DFT results

lithium iron oxide Li5Fe3O8 (space group C2, No. 5) by r2SCAN+U (remark: the magnetic order is undecided) → net magnetic moment 0.19 μB per atom
Zr5GaBi (space group C2/m) by DFT-r2SCAN → net magnetic moment 0.00 μB per atom
bismuth tin oxide Bi2Sn2O5 (space group R-3m, No. 166) by r2SCAN+rVV10 → net magnetic moment 0.00 μB per atom
As2MgO6 (space group P-31m, No. 162) by r2SCAN+U → net magnetic moment 0.00 μB per atom